According to DFT-r2SCAN, monoclinic Sc2Ru4Ga3 (C2/m, no. 12) has an average imaginary part of the interband relative permittivity (800–2500 nm) of 35.

At the DFT-r2SCAN level, orthorhombic ScCu2Au (Pmmn, no. 59) shows an average imaginary part of the interband relative permittivity (800–2500 nm) of 27.

According to DFT-r2SCAN, orthorhombic Hf4GaC2 (Cmcm, no. 63) has an average imaginary part of the interband relative permittivity (800–2500 nm) of 22.

According to DFT-r2SCAN, orthorhombic WMo2 (Fmmm, no. 69) has an average imaginary part of the interband relative permittivity (800–2500 nm) of 21.

According to r2SCAN+rVV10, monoclinic IrNb3S8 (C2/m, no. 12) has an average imaginary part of the interband relative permittivity (800–2500 nm) of 12.

At the DFT-r2SCAN level, Ba4CaSb3O12 (Im-3m) shows an average imaginary part of the interband relative permittivity (800–2500 nm) of 0.04.

At the DFT-r2SCAN level, orthorhombic MgIrAs (Pnma, no. 62) shows an average imaginary part of the interband relative permittivity (800–2500 nm) of 23.

At the DFT-r2SCAN level, tetragonal TiPdBi (I4/mmm, no. 139) shows an average imaginary part of the interband relative permittivity (800–2500 nm) of 29.

According to DFT-r2SCAN, hexagonal TmRhSn (P-62m, no. 189) has an average imaginary part of the interband relative permittivity (800–2500 nm) of 22.

At the DFT-r2SCAN level, orthorhombic ordered ScAs0.25P0.75 (Cmmm, no. 65) shows an average imaginary part of the interband relative permittivity (800–2500 nm) of 7.9.

At the DFT-r2SCAN level, ScZr4Ni5Sn5 (R3m) shows an average imaginary part of the interband relative permittivity (800–2500 nm) of 6.1.

According to DFT-r2SCAN, orthorhombic Y2Zn3Ga5 (Ibam, no. 72) has an average imaginary part of the interband relative permittivity (800–2500 nm) of 38.

According to DFT-r2SCAN, orthorhombic Mg4GaSi3 (Pmm2, no. 25) has an average imaginary part of the interband relative permittivity (800–2500 nm) of 13.

According to DFT-r2SCAN, AlB2-type MgB2 (P6/mmm) has an average imaginary part of the interband relative permittivity (800–2500 nm) of 3.0.

At the DFT-r2SCAN level, HfPt12Sn3 (P4/mmm) shows an average imaginary part of the interband relative permittivity (800–2500 nm) of 24.

According to DFT-r2SCAN, trigonal Nb10Ge6P (P-31m, no. 162) has an average imaginary part of the interband relative permittivity (800–2500 nm) of 50.

According to DFT-r2SCAN, orthorhombic Nb3Rh3Ir2 (Pmmm, no. 47) has an average imaginary part of the interband relative permittivity (800–2500 nm) of 47.

According to DFT-r2SCAN, hexagonal Hf6CoSi2 (P-62m, no. 189) has an average imaginary part of the interband relative permittivity (800–2500 nm) of 32.

At the r2SCAN+rVV10 level, trigonal Cr3Se4 (P-3m1, no. 164) shows an average imaginary part of the interband relative permittivity (800–2500 nm) of 15.

According to DFT-r2SCAN, TiGeSi (C2/c) has an average imaginary part of the interband relative permittivity (800–2500 nm) of 26.

According to DFT-r2SCAN, rhombohedral Ti5Al2C3 (R-3m, no. 166) has an average imaginary part of the interband relative permittivity (800–2500 nm) of 25.

According to DFT-r2SCAN, hexagonal V4AuGaN2 (P-6m2, no. 187) has an average imaginary part of the interband relative permittivity (800–2500 nm) of 46.

According to DFT-r2SCAN, tetragonal CaPtP (I4_1md, no. 109) has an average imaginary part of the interband relative permittivity (800–2500 nm) of 16.

According to DFT-r2SCAN, orthorhombic Ti2VAl (Cmcm, no. 63) has an average imaginary part of the interband relative permittivity (800–2500 nm) of 31.